Simulation summary

Cd6S3Se2Te (Cm, #8), uniaxial strain ε = +1.6% along [010]
functional: DFT (PBEsol)
longest distance from Te to its first shell of neighbours: 2.791 Å
mean transverse strain: -0.584 %